First-principles data

Cu2CaO3 [Pmmn], bismuth atom occupying a copper lattice site, 1 in 16 | r2SCAN+D3(BJ)-ATM | density of states N(E) averaged over approximately E_F ± 0.4 eV 0.293 states/eV per atom
VBa2S4 [P2_1/m], neutral sulfur vacancy (site 1 of 3), 28-atom cell | r2SCAN | density of states N(E) averaged over approximately E_F ± 0.4 eV 0.274 states/eV per atom | spin polarization near E_F 99.85 % | total magnetization of the cell 6 μB | largest atomic spin magnetic moment 1.683 μB